DFT results

With harmonic transition-state theory on RPBE//rev-vdW-DF2, we obtain for the surface reaction ZnF(ads) + H(ads) → Zn(ads) + HF(ads) on Mo(110) (remark: probably too high; only an estimate, as no saddle converged) a log₁₀(k$_{1}$/s⁻¹), forward step, per site with θ = 1 for each adsorbed reactant, T = 200 °C of 0.6, a log₁₀(k$_{1}$/s⁻¹), forward step, per site with θ = 1 for each adsorbed reactant, T = 300 °C of 3.1, a log₁₀(k$_{1}$/s⁻¹), forward step, per site with θ = 1 for each adsorbed reactant, T = 400 °C of 4.9 and a log10 of the reverse rate constant in s⁻¹ at 300 °C, per site at unit coverages of 13.1. With harmonic transition-state theory on optB88-vdW//rev-vdW-DF2, we obtain for the loss of one H atom from adsorbed CH$_{3}$NC(CH$_{3}$)NCH$_{2}$ to the Ru(0001) surface, leaving CH$_{3}$NC(CH$_{3}$)NCH* and H* (remark: the same calculation in rev-vdW-DF2 missed its lab check on barriers) a log10 of the rate constant of the forward reaction in s⁻¹ at 200 °C of 8.4, a log10 of the rate constant of the forward reaction in s⁻¹ at 300 °C of 9.2, a log10 of the rate constant of the forward reaction in s⁻¹ at 400 °C of 9.8, a log10 of the reverse rate constant in s⁻¹ at 300 °C, per site at unit coverages of 7.3 and a log10 of the probability of reaction per surface impingement from the gas at 300 °C of 0.0. Calculations on the loss of one H atom from adsorbed CHC to the Ir(211) surface, leaving C2* and H* with harmonic transition-state theory on optB88-vdW//rev-vdW-DF2 (remark: the same calculation in rev-vdW-DF2 missed its lab check on barriers) yield a log10 of the rate constant of the forward reaction in s⁻¹ at 200 °C of 2.4, a log10 of the rate constant of the forward reaction in s⁻¹ at 300 °C of 4.3, a log10 of the rate constant of the forward reaction in s⁻¹ at 400 °C of 5.7 and a log10 of the reverse rate constant in s⁻¹ at 300 °C, per site at unit coverages of 5.4. Calculations on the reaction SiCl3F* → SiCl3* + F* on Si-terminated Mo3Si(110) with harmonic transition-state theory on optB88-vdW//rev-vdW-DF2 (remark: the same calculation in rev-vdW-DF2 missed its lab check on barriers; DFT didn't follow the whole path) yield a log10 of the rate constant of the forward reaction in s⁻¹ at 200 °C of 7.0, a log10 of the rate constant of the forward reaction in s⁻¹ at 300 °C of 7.9, a log10 of the rate constant of the forward reaction in s⁻¹ at 400 °C of 8.5, a log10 of the reverse rate constant in s⁻¹ at 300 °C, per site at unit coverages of 0.8 and a log10 of the probability of reaction per surface impingement from the gas at 300 °C of -4.0. With harmonic transition-state theory on RPBE//rev-vdW-DF2, we obtain for the loss of one O atom from adsorbed CCCHO to the Rh(211) surface, leaving CHCC* and O* a log10 of the rate constant of the forward reaction in s⁻¹ at 200 °C of 0.6, a log10 of the rate constant of the forward reaction in s⁻¹ at 300 °C of 2.7, a log10 of the rate constant of the forward reaction in s⁻¹ at 400 °C of 4.2 and a log10 of the reverse rate constant in s⁻¹ at 300 °C, per site at unit coverages of -0.3. Calculations on the reaction Me-amd* → CH3NC(CH3)NCH2* + H* on Ni(111) (Me-amd: N,N'-dimethylacetamidinate) with harmonic transition-state theory on rev-vdW-DF2 (remark: this method missed its lab check on barriers) yield a log10 of the rate constant of the forward reaction in s⁻¹ at 200 °C of 8.7, a log10 of the rate constant of the forward reaction in s⁻¹ at 300 °C of 9.5, a log10 of the rate constant of the forward reaction in s⁻¹ at 400 °C of 10.1 and a log10 of the reverse rate constant in s⁻¹ at 300 °C, per site at unit coverages of 6.8.